{"formula": "orthorhombic Pd-Al compound PdAl3(100) surface", "sg": "Pnma", "case": "10.1 Å thick film", "xc": "LDA", "calculated band gap [eV]": 0.0}
{"formula": "rhombohedral Cs3K2AgSb2 (cesium potassium silver antimonide)", "sg": "R-3m", "xc": "r2SCAN", "remark": "doubtful", "hole mass (harmonic mean over directions) [m_e]": 1.242}